Formula  Symmetry  Theory  Remark  Result
CsBaP$_7$  P2$_1$/m  r2SCAN+rVV10  -  mass density 3.01 g/cm³; energy relative to competing phases 44 meV/atom; cohesive energy per atom 3.65 eV atom⁻¹
La3Si2  Cmmm  r²SCAN  the magnetic order is undecided  total magnetic moment per atom 0.00 μ_B/atom